DFT results

Ag2S (disilver sulfide) (Cmcm) | HSE06 | calculated lowest direct bandgap: 2.25 eV | calculated energy gap including spin-orbit interaction: 2.08 eV [experiment: Ag2S (P21/c): band gap = 1.1 eV (approximate value); Ag2S (α, acanthite, P21/c): band gap = 0.9 eV (300 K, direct)]
Bi6O15P2Zn (C2) | r²SCAN shifted to the HSE06 gap | long-wavelength refractive index: 2.11 | electronic part of the relative permittivity (εel): 4.46 | real part of the complex refractive index at 589 nm: 2.17 | birefringence Δn at long wavelengths: 0.054 | birefringence Δn at 589 nm: 0.060 | νd: 27